compound  symmetry  method  wavenumber of the lowest-lying optical phonon at the Brillouin zone centre (negative if imaginary) [1/cm]
CsAlC2S6  R-3, No. 148  PBEsol  32.26